With HSE06, we obtain for a Be atom occupying an In lattice site in bixbyite In2O3 in Ia-3, no. 206 (charge 0, spin 1/2, on the In site with 6 O at a mean 2.19 Å, about C1 symmetry, nucleus: Be with 3 O at 1.60 to 1.66 Å, part of the defect, 2.99 Å from the atom with the most spin) (remark: a lower, rearranged state exists) a principal ⁹Be hyperfine coupling smallest in magnitude of -0.26 MHz, an intermediate-magnitude principal ⁹Be hyperfine value of 0.77 MHz and a ⁹Be hyperfine eigenvalue with the largest magnitude of 0.91 MHz.